Simulation summary

1. Li2TiN2 in P-3m1: PET-OMat-S (machine-learned potential) formation energy -1.11 eV per atom
2. HgBiAs in P3m1, (11-20) surface, 4.1 Å film: DFT (PBEsol) CBM depth below vacuum 3.84 eV
3. CrMo3Ta2C6 in P3m1, no. 156, neutral vacancy on the Ta sublattice (V(Ta)) (site 1 of 2), 48-atom cell, from the pure elements: r2SCAN+SOC formation enthalpy 4.36 eV
4. ordered SnSe0.5S0.5 in Pm, no. 6: M06-SX strong optical absorption onset E_onset at 10 μm⁻¹ 1.670 eV, R(589 nm) 53.62 %, index of refraction at 589 nm 5.737, 589 nm extinction coefficient 2.023, index of refraction at 193 nm 1.061, 193 nm extinction coefficient 2.270